Simulation summary

1. monoclinic W4InMg2CuO16 (space group No. 13), (010) face, slab: large: the study of adsorption in HSE06+D4 (starting from r2SCAN's structures) adsorption energy E_ads of CO calculated using HSE06 with the D4 dispersion correction -0.93 eV
2. hexagonal HgPd3 (space group No. 194): DFT-r2SCAN volume 16 A^3/atom
3. hexagonal ordered Hf0.2Ti0.8Ni3 (space group No. 194): DFT-r2SCAN K0 210 GPa
4. hexagonal RuBa2Ge3 (space group No. 189): DFT-r2SCAN ρ 5.73 g cm⁻³, E_hull (compound itself excluded from the hull) 255 meV/atom, energy of cohesion 4.04 eV per atom, density of states at the Fermi level 0.68 per eV per atom
5. tetragonal AlNdCaO4 (space group No. 129): DFT-HSE06 (remark: without spin-orbit coupling) minimum vertical separation between the two lowest conduction bands near the CBM (HSE06, up to 5 eV) 1.03 eV
6. orthorhombic ThO4C (space group No. 51), (110) face: r2SCAN+rVV10 surface energy γ 0.7 J/m^2
7. hexagonal Ta4Au2N3 (space group No. 194): DFT-PBEsol ρ 16.71 g cm⁻³, E_hull (compound itself excluded from the hull) 47 meV/atom, density of states at the Fermi level 0.16 per eV per atom
8. trigonal ordered Ba1.5Sr1.5Mn2CrO9 (space group No. 150): DFT-r2SCAN G-modulus 35 GPa, tensile modulus 93 GPa